Calculated properties

SevenNet-l3i5 (machine-learned potential) predicts that Ni<sub>3</sub>Pb<sub>2</sub>S<sub>2</sub> (R-3m) (+3% biaxial strain in the (0001) plane) has an energy relative to the unstrained cell of 7.184 meV/atom and a mean in-plane stress, positive in tension of 2.007 GPa.

RPBE predicts that As<sub>3</sub>Ga<sub>2</sub>In (I-4m2) (+0.8% biaxial strain in the (001) plane) has an energy relative to the unstrained cell of 0.867 meV/atom and a mean in-plane stress, positive in tension of 0.643 GPa.

DFT-PBEsol predicts that H<sub>3</sub>KNb (Pm-3m) (-1% biaxial strain in the (111) plane) has an energy relative to the unstrained cell of 1.470 meV/atom and a mean in-plane stress, positive in tension of -1.478 GPa.

DFT-r2SCAN gives ordered Hf<sub>0.25</sub>Ti<sub>0.75</sub>O<sub>2</sub> (P2) (+2% biaxial strain in the (001) plane) (remark: doubtful) an energy relative to the unstrained cell of 8.770 meV/atom.